ωB97X-D3(BJ) predicts that gaseous SiCl3(NH3)⁻ (singlet, in loosely held pieces, anion of: amminetrichlorosilicon) has a stockholder (Hirshfeld) charge on Si of -0.02 e and a Hirshfeld charge per Cl atom of -0.29 e. ωB97M-V with measured sublimation enthalpies gives the reaction Ir(acac)(CO)2(g) + 9/2 O2(g) → Ir(s) + 6 CO2(g) + CO(g) + 7/2 H2(g) (acac: acetylacetonate) (remark: this method missed its lab check) an enthalpy change of the reaction at 298 K of -18.25 eV. B3LYP-D4/C-PCM with 12 explicit outer waters gives the aqueous [Ru(NH3)(H2O)5] complex with a net charge of +4 (oct., spin mult. 3) an average Ru–N(NH₃) bond distance of 2.067 Å, a d_avg(Ru–OH₂) of 1.991 Å, a number of solute–outer water hydrogen bonds with the solute as donor of 11 and a number of solute–outer water hydrogen bonds with the solute as acceptor of 1. optB88-vdW//rev-vdW-DF2 gives the reaction HCN* → CH* + N* on Si-terminated tetragonal WSi2(112) (remark: the same calculation in rev-vdW-DF2 missed its lab check; the surface itself rearranges) an activation energy from the adsorbed reactant of 0.91 eV and an ETS relative to the gas-phase reactant of -0.62 eV. DD-PBE0 on r2SCAN geometries gives an extra Al atom in borosilicate glass with four B to 15 Si (charge: +1, configurational average over supercells) (remark: not checked against measurements; the glass is a bond-switching model) a barrier to diffuse 10 Å from its lowest-energy site of 2.78 eV. r2SCAN+rVV10//rev-vdW-DF2 gives the splitting of surface-bound C2H2 into 2 surface-bound CH fragments on rhodium(111) with a pre-existing iodine coverage of 4.0 atoms per nm² (surface cell area 1.01 nm²) (remark: the same calculation in rev-vdW-DF2 missed its lab check on clean surfaces' barriers; any barrier to entering the layer is left out; only an estimate, as no saddle converged; the slab's lower magnetic state isn't used) an ETS relative to the gas-phase reactant of -2.01 eV. r2SCAN+rVV10 predicts that Ca-Ta co-doped wurtzite AlN with 8.33% Ca and 4.17% Ta on the cation sites (zero pressure, one Al42Ca4Ta2N48 SQS) has a mean Born effective charge of N, ⊥ c of -2.58 e and a mean c-axis Born effective charge of N of -2.74 e. r2SCAN with HSE06 band edges gives a chromium dopant on a magnesium site in B1 MgO (remark: this method missed its lab check on levels) a zero-phonon line for hole capture in charge state 0 of 4.84 eV, a relaxation energy for hole capture in charge state 0 of 1.55 eV, an avg. phonon energy (h⁺ capture at q = 0) of 68 meV, a lower limit on the Huang–Rhys factor for hole capture by a center of charge 0 of 22.6, a crossing-point barrier for nonradiative multiphonon hole capture by the center in charge state 0 of 1.74 eV and a PL FWHM (300 K, hole capture, initial charge 0) of 0.82 eV.